Task: estimate the vdW-DF-cx result for tetragonal AuZn2 (I4/mmm) (under uniaxial strain of +0.75% in the [110] direction).
Answer: lowest optical phonon at the zone centre (negative if imaginary) 122.3 cm⁻¹

Task: estimate the PBE+D3(BJ) result for trigonal Se (P3221) (+2.25% shear strain between [1-100] and [0001]).
Answer: lowest optical phonon at the zone centre (negative if imaginary) 126.3 cm⁻¹

Task: estimate the PET-MAD-S 1.6 (machine-learned potential) result for tetragonal CdPbAs2 (P-4m2).
Answer: lowest optical phonon at the zone centre (negative if imaginary) 36.58 cm⁻¹

Task: estimate the SevenNet-0 (machine-learned potential) result for monoclinic Pd2Ni6Ge7Si (Pm).
Answer: lowest optical phonon at the zone centre (negative if imaginary) 38.16 cm⁻¹

Task: estimate the PET-OMat-S (machine-learned potential) result for monoclinic Cd6S3Se2Te (P2/m).
Answer: lowest optical phonon at the zone centre (negative if imaginary) -130.8 cm⁻¹

Q: What does PET-OMat-S (machine-learned potential) give for RuCoNiSi6 (Imm2)?
A: The lowest optical phonon at the zone centre (negative if imaginary) is 115.6 cm⁻¹.

Task: estimate the PET-OMat-S (machine-learned potential) result for trigonal WSiC2 (P3m1).
Answer: lowest optical phonon at the zone centre (negative if imaginary) 29.34 cm⁻¹

Q: What does PBE+D3(BJ) give for trigonal Zn3In2S6 (P3m1) ((0001) in-plane biaxial strain of +3.6%, no out-of-plane cell relaxation)?
A: The lowest optical phonon at the zone centre (negative if imaginary) is 31.44 cm⁻¹.

Q: What does DFT-PBEsol give for orthorhombic BaPbZr2O6 (Pmm2) ((001) in-plane biaxial strain of -1%)?
A: The lowest optical phonon at the zone centre (negative if imaginary) is 47.75 cm⁻¹, the mean electronic relative permittivity is 5.465 and the long-wavelength refractive index (mean over directions) is 2.338.

Q: What does DFT-PBE give for TaRuCoAl (P4mm)?
A: The lowest optical phonon at the zone centre (negative if imaginary) is 138.7 cm⁻¹.

Task: estimate the PET-OMat-S (machine-learned potential) result for cubic PdFe3 (Fm-3m).
Answer: lowest optical phonon at the zone centre (negative if imaginary) 194.4 cm⁻¹

Q: What does DFT-PBE give for tetragonal SnNbGe2 (P-4m2)?
A: The lowest optical phonon at the zone centre (negative if imaginary) is 19.05 cm⁻¹.

Task: estimate the DFT-PBE result for hexagonal WMoN2 (P6_3/mmc).
Answer: lowest optical phonon at the zone centre (negative if imaginary) 75.33 cm⁻¹

Task: estimate the SevenNet-0 (machine-learned potential) result for monoclinic In4AlP4Bi (Cm).
Answer: lowest optical phonon at the zone centre (negative if imaginary) 37.36 cm⁻¹

Q: What does MACE-MPA-0 (machine-learned potential) give for Sn4O7Te (Pmm2)?
A: The lowest optical phonon at the zone centre (negative if imaginary) is -28.96 cm⁻¹.

Q: What does DFT-PBEsol give for Cu2Nb4O11 (C2/m)?
A: The lowest optical phonon at the zone centre (negative if imaginary) is -37.74 cm⁻¹.

Q: What does EAM (force field) give for orthorhombic NiCuAl (Pmmm)?
A: The lowest optical phonon at the zone centre (negative if imaginary) is -79.71 cm⁻¹.

Task: estimate the PET-OMat-S (machine-learned potential) result for tetragonal MgAg5P (P4/mmm).
Answer: lowest optical phonon at the zone centre (negative if imaginary) 64.67 cm⁻¹

Task: estimate the CHGNet 0.3.0 (machine-learned potential) result for orthorhombic C (Cmcm).
Answer: lowest optical phonon at the zone centre (negative if imaginary) 167.7 cm⁻¹

Q: What does MACE-MPA-0 (machine-learned potential) give for hexagonal HfNbC2 (P-6m2)?
A: The lowest optical phonon at the zone centre (negative if imaginary) is 52.10 cm⁻¹.

Task: estimate the DFT-PBEsol result for orthorhombic GeSiO4 (Cmmm) ((100) in-plane biaxial strain of +1%).
Answer: lowest optical phonon at the zone centre (negative if imaginary) 186.4 cm⁻¹ and mean electronic relative permittivity 3.954

Task: estimate the DFT-PBEsol result for Sc2GaN3 (I4/mmm) (-3.6% uniaxial strain along [001]).
Answer: lowest optical phonon at the zone centre (negative if imaginary) -88.66 cm⁻¹

Q: What does DFT (LDA) give for orthorhombic In2ClI (Amm2)?
A: The lowest optical phonon at the zone centre (negative if imaginary) is -28.93 cm⁻¹.

Q: What does DFT-PBE give for beta-WSi2 ((0001) in-plane biaxial strain of -2.4%)?
A: The lowest optical phonon at the zone centre (negative if imaginary) is 153.3 cm⁻¹.

Q: What does PET-OMAD-S (machine-learned potential) give for monoclinic Ga3In3As2Sb4 (Cm)?
A: The lowest optical phonon at the zone centre (negative if imaginary) is 29.68 cm⁻¹.

Task: estimate the MACE-MPA-0+D3(BJ) (machine-learned potential) result for tetragonal ZnSn3O4 (P4mm).
Answer: lowest optical phonon at the zone centre (negative if imaginary) 19.21 cm⁻¹

Task: estimate the PET-MAD-S 1.6 (machine-learned potential) result for tetragonal Li3In (I4/mmm) (in the unit cell of Li3Al).
Answer: lowest optical phonon at the zone centre (negative if imaginary) 190.7 cm⁻¹

Q: What does DFT-PBEsol give for RuCrCoSi (F-43m)?
A: The lowest optical phonon at the zone centre (negative if imaginary) is 218.5 cm⁻¹.

Q: What does GFN1-xTB (tight binding) give for orthorhombic W2S3Se (Pmm2) (+2% uniaxial deformation along [001], cell otherwise fixed)?
A: The lowest optical phonon at the zone centre (negative if imaginary) is 21.86 cm⁻¹.

Q: What does EAM (force field) give for tetragonal NiAl3 (I4/mmm)?
A: The lowest optical phonon at the zone centre (negative if imaginary) is 162.9 cm⁻¹.

Q: What does DFT-r2SCAN give for hexagonal TiReSi (P-62m) (under uniaxial strain of +1% in the [0001] direction)?
A: The lowest optical phonon at the zone centre (negative if imaginary) is 147.6 cm⁻¹.

As measured, SnO2 (rutile, P42/mnm) has an electronic permittivity of 4 (directional average). As measured, SnO2 (tetragonal, P42/mnm) has a refractive index of 1.997 (293 K).
Q: What does DFT-PBE give for tetragonal SnO2 (P4_2/nmc) (remark: doubtful)?
A: The lowest optical phonon at the zone centre (negative if imaginary) is 35.25 cm⁻¹, the mean electronic relative permittivity is 6.117 and the long-wavelength refractive index (mean over directions) is 2.473.